Computed values

Crystal  Case  Functional  Remark  Result
reaction Ru(cymene)(chd)* → Ru(cyclo[C(CH(CH3)2)CHCHC(CH2)CHCH])(chd)* + H* on Ru(0001)  chd: 1,3-cyclohexadiene, cymene: p-cymene  r2SCAN+rVV10//rev-vdW-DF2  this method puts whole depositions too far uphill  reaction energy (each species adsorbed separately) -3.14 eV
α-cristobalite SiO2(101) with 4.9 Q3 silanols (single Si-OH) per nm²  reaction O-H* + HfCp(NMe2)3 → O-Hf(NMe2)3* + CpH (first ligand exchange), 1.63 nm² supercell  r2SCAN+rVV10  not checked against measurements; other bonds change too  reaction energy (from the separated reactants to the separated products) -2.06 eV; reaction energy (from the separated reactants to the adsorbed products, before desorption) -1.45 eV
(0001) face of beta-Si3N4 carrying 6.0 NH2 and 6.0 NH groups per square nanometer  etch step (*N)2SiF2 + COF2(g) → (*N)SiF3 + *N(COF) (COF2 breaking the Si-N back bond; once the site has reacted with 1 HF; the site also has a dative bond to *NH2), cell area 1.50 nm²  RPBE//r2SCAN+rVV10  not checked against measurements; other bonds change too  reaction energy (from the separated reactants to the product, at the best site found) 0.72 eV
reaction Ti(CH2)(CH3)Cp2* → Ti(CH3)Cp2* + CH2* on Si-terminated C54-TiSi2(111)  -  r2SCAN+rVV10//rev-vdW-DF2  this method puts whole depositions too far uphill  reaction energy (each species adsorbed separately) 0.11 eV
amorphous Al2O3 with 7.2 OH/nm²  reaction [C6H13S]* + MoCl5 → Cl* + [C6H13S]MoCl4 at a full inhibitor layer of hexanethiol (bound by HexSH + OH* → C6H13S* + H2O; 4.5 per nm²), less one molecule per cell,, surface cell area 1.11 nm²  HSE06-D3(BJ)//r2SCAN+rVV10  not checked against measurements; in the adsorbed product the ligand only bridges to the surface; one patch of a glass that a learned potential made; the slab has a lower form  reaction energy (from the separated reactants to the adsorbed products) -1.94 eV
bare TiN(100)  reaction [C6H5N]H* + HfCl4 → [C6H5N]HfCl3* + HCl at a full inhibitor layer of aniline (bound by aniline → C6H6N* + ½ H2; 4.5 per nm²), less one molecule per cell,, 1.78 nm² cell  r2SCAN+rVV10  not checked against measurements  reaction energy (from the separated reactants to the separated products) 0.96 eV
bare Mo(110)  reaction MoO2Cl2 → MoO2Cl* + Cl* at a full inhibitor layer of hexanethiol (bound by HexSH → C6H13* + S* + ½ H2; 2.6 per nm²), less one molecule per cell,, 1.54 nm² cell  rev-vdW-DF2//r2SCAN+rVV10  not checked against measurements  reaction energy (from the separated reactants to the adsorbed products) -4.31 eV
the reaction CN* → C* + N* on Rh(111)  -  optB88-vdW//rev-vdW-DF2  not checked against measurements  reaction energy (each species adsorbed separately) -0.36 eV
clean Cu(111)  reaction RuCpEt(CO)2 → C9H9O2Ru* + H* (by C-H scission; RuCpEt(CO)2 = dicarbonyl(cyclopentadienyl)(ethyl)ruthenium), surface cell area 0.88 nm²  r2SCAN+rVV10  not checked against measurements  reaction energy (from the separated reactants to the adsorbed products) -0.78 eV
Si0.5Ge0.5(100)-(2×1), with one H on each dimer atom  etch step (*Ge)(*GeH)(*Si)SiH + H(g) → (*Ge)(*GeH)SiH2 + *Si• (H• breaking the Si-Si back bond), at a site with one Si that starts bonded to H at 1.49, Si at 2.36, Ge at 2.40 and Ge at 2.45 Å, whose 2.36 Å bond breaks, 1.22 nm² cell  rev-vdW-DF2//r2SCAN+rVV10  not checked against measurements; one random arrangement of the alloy  reaction energy (from the separated reactants to the product) -1.11 eV
otherwise chlorine-covered silicon (001)-(2×1) surface with SB steps in the rebonded configuration  reaction Cl* + H* → HCl(g) (recombinative desorption) at two neighbouring rebonded atoms at a step's foot (Si-Cl and Si-H), 4.73 nm² supercell  HSE06-D3(BJ)//r2SCAN+rVV10 with a ωB97M-V cluster correction  not checked against measurements  reaction energy (to the adsorbed products, before desorption) 2.92 eV
the reaction CH3C(CH3)NCCH3* → CH3C(CH2)NCCH3* + H* on Al-terminated θ-CuAl2(001)  -  optB88-vdW//rev-vdW-DF2  not checked against measurements  reaction energy (each species adsorbed separately) 0.05 eV
the reaction cyclo[C(CH)CHCHCHCH]* + O* → cyclo[C(C)CHCHCHCH]* + OH* on Ir(111)  -  RPBE//rev-vdW-DF2  not checked against measurements  reaction energy (each species adsorbed separately) 0.27 eV
bare W(110)  reaction Hf(NMe2)4 → C8H23HfN4* + H* (by C-H scission; Hf(NMe2)4 = tetrakis(dimethylamido)hafnium) at a full inhibitor layer of (diethylamino)trimethylsilane (bound by SiMe3(NEt2) → SiC7H18N* + ½ H2; 2.0 per nm²), less one molecule per cell,, 1.48 nm² cell  rev-vdW-DF2//r2SCAN+rVV10  not checked against measurements  reaction energy (from the separated reactants to the adsorbed products) -2.17 eV
reaction Ti(N(CH3)2)2Cl* + Al(CH3)2Cl2* → Ti(N(CH3)2)2(CH3)Cl* + Al(CH3)Cl2* on Al-terminated Al3Ti(110)  -  r2SCAN+rVV10//rev-vdW-DF2  this method puts whole depositions too far uphill  reaction energy (each species adsorbed separately) -0.36 eV
decomposition of surface-bound Al(N(CH3)2)(Me-amd) to adsorbed Al(N(CH3)2) and adsorbed N,N'-dimethylacetamidinate on the Al/Ir-terminated (110) face of IrAl  Me-amd: N,N'-dimethylacetamidinate  r2SCAN+rVV10//rev-vdW-DF2  this method puts whole depositions too far uphill  reaction energy (each species adsorbed separately) 0.30 eV
amorphous phase of SrTiO3  reaction Sr-O + H2O → Sr-OH + H-O of one molecule with one Sr-O bond, at one 2.63 Å bond chosen for a low-lying TS, where the attacked Sr has 7 O neighbors and the leaving O has 1 Ti and 3 Sr, at 90°, 118° and 145° to the bond  rev-vdW-DF2 on r2SCAN+rVV10 geometries  the same calculation in r2SCAN+rVV10 missed its lab check on reaction energies; a learned potential made the glass; other bonds change too; the search is unsure in glasses with a metal; the attacked bond doesn't fully break  reaction energy (from the free gas and the empty glass, negative if favourable) -0.94 eV
I atom transfer from adsorbed MoO2I to the Si-terminated (112) surface of tetragonal MoSi2, leaving MoO2*  -  rev-vdW-DF2  this method puts whole depositions too far uphill; the surface itself rearranges  reaction energy (each species adsorbed separately) -0.09 eV